Calculated properties

compound; space group; functional; remark; formation energy [eV per atom]
Hf2ZrCN2; P3m1, trigonal; r²SCAN; -; -1.69
La2InSi2; Immm, orthorhombic; HSE; doubtful: it includes the strain energy of another functional's geometry; -0.73
MgAgIn; F-43m, cubic; PET-OMAD-S (machine-learned potential); -; -0.11
AuSeH; P-1; PET-OMat-S (machine-learned potential); doubtful: it includes the strain energy of another functional's geometry; -0.08
SrCa3Au4P4; C2/m, monoclinic; GGA-PBEsol; -; -0.93
TaNbMo2C3; R3m, rhombohedral; WC; doubtful: it includes the strain energy of another functional's geometry; -0.31
La3YB4S12; Pm; r²SCAN; -; -1.34
In4AlP5; R3m; GGA-PBEsol; -; -0.27
RuSi2Al6; P-62m, hexagonal; rev-vdW-DF2; doubtful: it includes the strain energy of another functional's geometry; -0.18
KBa2InBr6; R3, rhombohedral; r²SCAN; -; -2.12
MgAgPdZn; F-43m, cubic; MACE-MPA-0 (machine-learned potential); -; -0.41
WRh2; Immm, orthorhombic; GGA-PBEsol; -; -0.20
InScMo2O8; P-3m1, trigonal; DFT-LDA; doubtful: it includes the strain energy of another functional's geometry; -2.46
Au3SbSe4; I-42m, tetragonal; r²SCAN+SOC; -; 0.04
K2SrMgBi2; P-4m2, tetragonal; GGA-PBEsol; -; -0.57
Na2InAlSe2S2; C2, monoclinic; r²SCAN+SOC; -; -1.19
W4Rh; I4/m, tetragonal; PET-OMAD-S (machine-learned potential); -; 0.11
In2Ga4PAs5; P3m1, trigonal; WC; -; -0.26
W3Rh; Fm-3m, cubic; MS2; -; 0.26
NiPt2; I4/mmm; PET-OMat-S (machine-learned potential); -; -0.08
Al2B3N4Sb; Imm2; PET-OMAD-S (machine-learned potential); -; -0.49
Be2SnGeP2As2; C2; TPSS; doubtful: it includes the strain energy of another functional's geometry; -0.22
HfRh3B; Pm-3m, cubic; RPA@r²SCAN; -; -0.76
Zr2PdN; P63/mmc; GGA-PBEsol; -; -1.17
Sr2Se3; I41md, tetragonal; r²SCAN; -; -1.78
Pb4CGe3; Amm2, orthorhombic; r²SCAN; -; 0.46
CsRbSi2H4; P1; r²SCAN; -; -0.18
Hf2V3Cr; R-3m, rhombohedral; GGA-PBEsol; -; -0.03
HfAgCu4; F-43m, cubic; HSE; -; -0.11
Sr2Mg2Zn2Si3Ge; C2, monoclinic; PET-MAD-S 1.6 (machine-learned potential); -; -0.41
t-LaVO4; -; WC; doubtful: it includes the strain energy of another functional's geometry; -3.08
SrAgIrGe2; I-4m2, tetragonal; r²SCAN; -; -0.39